Simulation summary

## Ni2 Rh1 Sc6 (Immm)
r²SCAN results
imaginary part of the interband dielectric function at 0.5 eV: 59
imaginary part of the interband dielectric function at 0.75 eV: 40
imaginary part of the interband dielectric function at 1 eV: 27
imaginary part of the interband dielectric function at 1.25 eV: 29
imaginary part of the interband dielectric function at 1.5 eV: 27
imaginary part of the interband dielectric function at 2 eV: 24

## C$_8$H$_9$N$_5$O$_2$S (P$\bar{1}$)
r2SCAN+rVV10 results
conduction-band density-of-states effective mass: 7.5 m_0
effective density of states for electrons at room temperature: 5.2e+20 cm^-3
ΔE to next CB: 0.01 eV
valence-band hole effective mass: 5.3 m_0
valence band DOS mass: 6.1 m_0
valence-band effective DOS at room temperature: 3.8e+20 cm^-3

## VS2Br2 (P-1)
r2SCAN+rVV10 results
n(V 3d) per atom summed over filled states: 3.7
occupied V 3d band center relative to the valence band maximum: -1.92 eV
n(S 3p) per atom summed over filled states: 4.1
n(Br 4p) per atom summed over filled states: 5.4
occupied Br 4p band center relative to the valence band maximum: -2.45 eV

## Mo5 O16 Pa1 (P2)
r2SCAN+U shifted to the HSE06 gap results
long-wavelength refractive index: 2.47
high-frequency dielectric constant: 6.09
589 nm refractive index: 3.10
Δn (long-wavelength limit): 0.215
birefringence at a wavelength of 589 nm: 1.321
photon energy at which the direct absorption coefficient reaches 1 μm⁻¹: 1.92 eV

## Mn4 Sn1 Te8 (R$\bar{3}$m)
r2SCAN+rVV10 results
B$_0$: 29 GPa

## Cr13 Mn3 (Amm2)
r²SCAN results
Drude plasma frequency: 2.90 eV
√⟨v_F²⟩: 3.26 ×10⁵ m/s
resistivity–mean free path product (ρλ): 20.2 ×10⁻¹⁶ Ω m²
lowest plasma frequency ω$_p$: 2.63 eV
maximum plasma energy ħω_p: 3.04 eV
ρλ along the most favorable axis: 18.9 ×10⁻¹⁶ Ω m²

## Mg$_3$Cr$_2$Si$_3$O$_{12}$ garnet
HSE results
calculated minimum vertical gap between the valence and conduction bands: 5.59 eV

## Ga3 La4 (R$\bar{3}$)
r²SCAN results
B$_0$: 42 GPa